Simulation summary

Formula & System & Functional & Remark & E$_{int}$ at R = 2 Å [eV] & E$_{int}$ at R = 2.2 Å [eV] \\
\hline
Si–La pair (neutral atoms, isolated) & lowest electronic state found, relative to the separate atoms & scalar-relativistic PBE0 & not checked against measurements & -0.853 & -2.500 \\